Calculated properties

formula & space group & case & functional & remark & result & experiment \\
\hline
ordered Hf$_{0.75}$Ti$_{0.25}$S$_{2}$ & - & two-dimensional structure, biaxial in-plane strain ε = -1% & PBEsol & - & E$_{vac}$ − E$_{CBM}$ 5.59 eV & - \\
ordered HgS$_{0.5}$Se$_{0.5}$ & P3m1, No. 156 & - & Stillinger-Weber (force field) & - & Voigt–Reuss–Hill shear modulus 21.30 GPa; polycrystalline Young's modulus (Hill) 57.09 GPa; elastic stiffness coefficient c$_{11}$ 89.76 GPa; elastic stiffness coefficient c$_{12}$ 46.85 GPa; elastic stiffness coefficient c$_{13}$ 42.13 GPa; elastic stiffness coefficient c$_{33}$ 93.57 GPa & - \\
hafnium molybdenum nitride (Hf$_{2}$MoN$_{3}$) & P-3m1, No. 164 & - & LDA & - & DOS near E$_{F}$ (about ±0.2 eV) 0.441 states/eV per atom & - \\
ordered Sc$_{0.25}$In$_{0.25}$Al$_{0.5}$N & Imma, No. 74 & ordering with Imma symmetry, 62% of pairs unlike & PBEsol & - & theoretical density 5.492 g cm⁻³; average nearest-neighbour interatomic distance 2.120 Å; cell length a 6.117 Å; unit-cell edge length b 8.681 Å; lattice parameter c 6.145 Å & - \\
boron nitride (BN) & F-43m, No. 216 & +3% axial strain in the [111] direction & PBEsol & - & cell length a 3.636 Å; theoretical density 3.432 g cm⁻³; average nearest-neighbour interatomic distance 1.563 Å; shortest center-to-vertex distance in the B coordination polyhedron 1.563 Å; longest B–neighbour distance in the first coordination sphere 1.608 Å; average Poisson strain -0.206 % & unstrained BN (c-BN, F-43m): density = 3.487 g/cm³ (298 K); unstrained BN (zincblende, F-43m): a = 3.615 Å (298 K) \\
ReMo$_{3}$S$_{5}$Te$_{3}$ & P3m1, No. 156 & - & PBE & doubtful: it includes the strain energy of another functional's geometry & ΔE$_{f}$ -0.49 eV/atom & - \\
WMo$_{2}$ intermetallic & Fmmm, No. 69 & +1.5% equibiaxial strain in (001) & EAM (force field) & - & minimum optical phonon frequency ω$_{min}$ at the Γ point (imaginary modes negative) 129.1 1/cm & - \\
ordered In$_{0.75}$Ga$_{0.25}$N & P3m1, No. 156 & - & PBEsol & - & mean atomic volume 14.5 Å³/atom & - \\